First-principles data

DFT-r2SCAN gives tetragonal Al<sub>5</sub>Mn<sub>7</sub>Ni<sub>8</sub> (space group I4/mmm) a net magnetic moment of 0.8 μB per atom.